First-principles data

DFT-r2SCAN run on a-InGaZnO (In:Ga:Zn = 4:1:1), Zn atom (bonded to 4 O; 2.46 Å from the defect) at an O vacancy holding two H (charge +2; as one H on metal and a hydroxyl; the missing O was bonded to 3 In and 1 Zn; nearest metals In at 2.1 Å, In at 2.3 Å, Zn at 2.3 Å, In at 2.6 Å and Ga at 3.3 Å) (remark: such values missed their lab check; a learned potential made the glass; the sign means little, as η is near 1) finished: ⁶⁷Zn quadrupolar coupling constant C_Q = -19.2 MHz, EFG asymmetry parameter η = 1
HSE06 on r2SCAN geometries run on amorphous indium-zinc oxide (1:3 In:Zn), Zn atom (bonded to 4 O; 2.51 Å from the defect) at an O vacancy holding one H (charge +1; as H on metal; the missing O was bonded to 1 In and 3 Zn; nearest metals Zn at 1.8 Å, In at 2.1 Å, Zn at 2.5 Å, Zn at 2.6 Å and Zn at 2.9 Å) (remark: such values missed their lab check; a learned potential made the glass; the sign means little, as η is near 1) finished: ⁶⁷Zn quadrupolar coupling constant C_Q = -27.3 MHz